Calculated properties

- paramontroseite VO2 in Pnma: WC electronic DOS in a window of about ±0.4 eV centered on the Fermi energy 0.484 states/eV per atom, spin polarization around the Fermi energy 93.53 %, largest local magnetic moment (spin contribution) 1.008 μ_B
- Cu5Zn6 in Immm: PET-OMAD-S (machine-learned potential) G_VRH 36.58 GPa, Young's modulus (Voigt–Reuss–Hill average) 99.19 GPa, Hill-averaged Poisson ratio 0.356, longitudinal wave velocity of the polycrystalline aggregate 4.424 km/s, polycrystalline transverse sound velocity 2.092 km/s, elastic Debye temperature θ_D 299.4 K
- wolframite nickel(II) tungstate, Sb(Ni) center, 1 of 4 replaced: AK13 (remark: not the ground state) net μ_spin per cell 5 μ_B, largest local magnetic moment (spin contribution) 1.589 μ_B
- CuZnAs in F-43m: LDA electronic DOS in a window of about ±0.2 eV centered on the Fermi energy 0.256 states/eV per atom, ⟨v_F⟩ 8.444 10⁵ m/s
- CoNiCu2 in #156, (11-20) face, thickness t = 6.2 Å: r²SCAN surface formation energy 2.1 J/m²
- Co3Si in #140: HSEsol theoretical band gap 0.0 eV; vs measured: Co3Si (phase not stated): band gap = 0 eV (metallic, no gap)
- NiCu5 in #38, (010) face, thickness t = 7.5 Å: r²SCAN+rVV10 electronic DOS in a window of about ±0.2 eV centered on the Fermi energy 0.418 states/eV per atom
- Hf3Ti5Si8 in Pm: PET-OMat-S (machine-learned potential) B_0 147 GPa
- InGaAl2B2Sb6 in #5: LAK (remark: doubtful: it includes the strain energy of another functional's geometry) formation enthalpy 0.1 eV atom⁻¹
- YNiP2 in I-4m2, (100) surface, 5.7 Å film: LDA work function 4.1 eV
- SrVZnF6 in #149, (11-20) face, thickness t = 5.4 Å: PBEsol ionization potential 3.5 eV
- MgPt7Sb2P2 in #12, Ge(Sb) center, 1 of 8 replaced: HSE12s electronic DOS in a window of about ±0.4 eV centered on the Fermi energy 0.343 states/eV per atom
- GeSi8C3 in Pmm2, neutral Ge-on-C antisite (next to 1 C), 24-atom cell: revTPSS electronic DOS in a window of about ±0.4 eV centered on the Fermi energy 0.102 states/eV per atom
- Rb2ThSnS4 in #10: DD-PBE0 theoretical largest gap near E_F 2.318 eV, theoretical HOMO-LUMO energy gap ΔE_HL 2.318 eV
- YAg5 in #216, Y(Ag)^{×} center (6-fold site), 24 atoms per supercell: HISS electronic DOS in a window of about ±0.4 eV centered on the Fermi energy 0.365 states/eV per atom
- InAlBSb3 in #44, (010) face, thickness t = 6.2 Å: PET-MAD-S 1.6 (machine-learned potential) surface formation energy 0.6 J/m²
- MnAlSi in #107, Bi(Si) center, 1 of 16 replaced: r²SCAN cell length a 3.032 angstrom, c lattice constant 7.962 angstrom, avg. dopant–NN distance (14 neighbors) 2.777 angstrom, lattice volume change on a per-atom basis 2.739 %
- Ga4TeSeS2 in #6, 2D form, 1 monolayer: mTASK (remark: doubtful) electron affinity χ 2.7 eV
- body-centered cubic gold, Sb(Au) center, 1 of 32 replaced: r²SCAN+rVV10 electronic DOS in a window of about ±0.4 eV centered on the Fermi energy 0.284 states/eV per atom
- In3GaAl3As7 in #44, V(As)^{×} center (site 6 of 7), pure-element reservoirs, 28-atom supercell: optB88-vdW (remark: doubtful: it includes the strain energy of another functional's geometry) formation enthalpy 2.4 eV
- CaSb2O4 in C2/m, sheet, 2 layers: r²SCAN+D3(BJ) cleavage energy E_cl 0.4 J/m²
- Ti2Co2Cu in P4/mbm: HSE06 theoretical band gap 0.0 eV
- In4GaAl2As7 in #1, V(Al)^{×} center (site 1 of 2), 28 atoms per supercell: vdW-DF-C09 theoretical largest gap near E_F 0.223 eV, theoretical HOMO-LUMO energy gap ΔE_HL 0.000 eV
- Sc5As2Se2 in #64, Lu(Sc) center (next to 4 As and 2 Se), 1 of 20 replaced: HSE06 substitutional energy 0.5 eV